Computed values

formula & symmetry & system & method & remark & result \\
\hline
LuBiO$_{4}$ (010) surface & C2/c, no. 15 & d$_{slab}$ = 5.5 Å & HSEsol+SOC & - & calculated E$_{g}$ (direct) 2.891 eV \\
Ba$_{2}$Pt$_{6}$BSb & R$\bar{3}$m, no. 166 & neutral Ba$_{\mathrm{i}}$ center, calculated in a cell of 30 atoms & r²SCAN+SOC & - & DOS near E$_{F}$ (about ±0.4 eV) 0.371 states/eV per atom \\
Ba2AuCu & Amm2 & (010) surface, 6.8 Å film & HSE03 & doubtful: it includes the strain energy of another functional's geometry & surface energy per unit area 0.53 J/m² \\
Li2NbO3 & C2/m & - & GGA-PBEsol & - & lowest zone-centre optic mode frequency (negative when imaginary) 129.4 cm-1 \\
Pt$_{5}$PdZn$_{2}$ & Pbam, no. 55 & - & r²SCAN+D3(BJ) & - & DOS near E$_{F}$ (about ±0.4 eV) 0.766 states/eV per atom \\
Co3Ni3Cu & P63/m & - & r²SCAN+rVV10 & doubtful: it includes the strain energy of another functional's geometry & formation energy 0.05 eV atom⁻¹ \\
Bi$_{2}$SSe$_{2}$ & C2/m, no. 12 & Ge$_{\mathrm{Bi}}$ center, substituted fraction x = 1/14 & GGA-PBEsol & doubtful: the moment doesn't fit the electron count, so bands are partly filled on this k-mesh & net magnetic moment of the simulation cell (spin only) 0.833 μB; max. atomic spin moment m$_{s}$ 0.109 μB \\
Ag$_{2}$Al$_{2}$SSe$_{3}$ (100) surface & C2, no. 5 & d$_{slab}$ = 10.8 Å & HSE & - & surface energy per unit area 0.69 J/m² \\